LAK on r2SCAN geometries predicts that the metal atom (of those within 4 Å) whose 1s level changes most at interstitial H (charge +1) in a-GaZnO (Ga:Zn = 1:2) (remark: such values missed their lab check; a learned potential made the glass; most sites include a lasting rearrangement of the glass) has a mean abs(C_Q) of ⁷¹Ga for 10 sites with Ga as that atom of 16.2 MHz, a ⁷¹Ga QCC magnitude (C_Q), min. of 10 sites where the metal is Ga of 9.2 MHz, a maximum absolute ⁷¹Ga quadrupolar coupling constant C_Q among 10 sites where that atom is Ga of 37.0 MHz and a ⁷¹Ga NMR C_Q magnitude spread (1σ, 10 sites where that atom is Ga) of 8.4 MHz.

LAK on r2SCAN geometries gives the metal atom (of those within 4 Å) whose 1s level changes most at interstitial H (charge +1) in amorphous indium gallium zinc oxide with an atomic ratio of In:Ga:Zn = 1:3:6 (remark: such values missed their lab check; a learned potential made the glass; some sites include a lasting rearrangement of the glass) a mean abs(C_Q) of ⁷¹Ga for 6 sites with Ga as that atom of 17.1 MHz, a ⁷¹Ga QCC magnitude (C_Q), min. of 6 sites where the metal is Ga of 9.8 MHz, a maximum absolute ⁷¹Ga quadrupolar coupling constant C_Q among 6 sites where that atom is Ga of 29.8 MHz and a ⁷¹Ga NMR C_Q magnitude spread (1σ, 6 sites where that atom is Ga) of 7.4 MHz.

HSE06 on r2SCAN geometries predicts that the nearest metal to an H on metal at an O vacancy holding two H (charge +2) in a-InGaO (In:Ga = 2:1) (remark: such values missed their lab check; a learned potential made the glass; some sites include a lasting rearrangement of the glass) has a mean abs(C_Q) of ⁷¹Ga for 5 sites with Ga as that atom of 20.3 MHz, a ⁷¹Ga QCC magnitude (C_Q), min. of 5 sites where the metal is Ga of 13.7 MHz, a maximum absolute ⁷¹Ga quadrupolar coupling constant C_Q among 5 sites where that atom is Ga of 24.7 MHz and a ⁷¹Ga NMR C_Q magnitude spread (1σ, 5 sites where that atom is Ga) of 4.5 MHz.